Computed values

At the PBE level, a (10-10)-oriented surface of TiMoN2 (space group P-3m1) (7.4 Å thick film) shows a DOS near EF (about ±0.2 eV) of 0.594 states/eV per atom.
According to PBEsol, Mn3Ir (space group P63/mmc) has a DOS near EF (about ±0.2 eV) of 1.065 states/eV per atom.
At the PBE level, a (010)-oriented surface of Ti2CoPtSi2 (space group P21/m) (3.7 Å thick film) shows a DOS near EF (about ±0.2 eV) of 0.722 states/eV per atom.
According to PBE+D4, a (0001)-oriented surface of covellite CuS (5.4 Å thick film) has a DOS near EF (about ±0.2 eV) of 0.545 states/eV per atom.
According to PBE, a (001)-oriented surface of tetragonal WSi2 (space group I4/mmm) (7.8 Å thick film) has a DOS near EF (about ±0.2 eV) of 0.602 states/eV per atom.
At the PBE level, a thin (11-20)-oriented layer of CdZn (approx. thickness 9 Å, Ag instead of the outermost Cd) (remark: doubtful) shows a DOS near EF (about ±0.2 eV) of 0.235 states/eV per atom.
According to PBE+D3, a thin (110)-oriented layer of Ca (approx. thickness 14 Å, Ba instead of the outermost Ca) has a DOS near EF (about ±0.2 eV) of 1.583 states/eV per atom.
According to PBEsol, the (010) surface of W2MoGe2Si4 (space group C2/m) (6.9 Å film) has a DOS near EF (about ±0.2 eV) of 0.715 states/eV per atom.
According to LDA, a (110)-oriented surface of TaNb3 (space group Fm-3m) (11.6 Å thick film) (remark: doubtful) has a DOS near EF (about ±0.2 eV) of 1.325 states/eV per atom.
According to BLYP, a (110)-oriented surface of B1 CdO (9.9 Å thick film) has a DOS near EF (about ±0.2 eV) of 0.178 states/eV per atom.
At the PBE level, a (001)-oriented surface of MnP-type PdSi (6.0 Å thick film) shows a DOS near EF (about ±0.2 eV) of 0.454 states/eV per atom.
At the PBE level, a (100)-oriented surface of TiW4 (space group C2/m) (19.4 Å thick film) shows a DOS near EF (about ±0.2 eV) of 0.780 states/eV per atom.